Calculated properties

When Y5Sc3C2N2S4 (Cm) is calculated with LDA (remark: doubtful: it includes the strain energy of another functional's geometry), the mixing enthalpy with respect to P2/m Y4CNS2 and P2/m Sc4CNS2 is 34.58 meV atom⁻¹.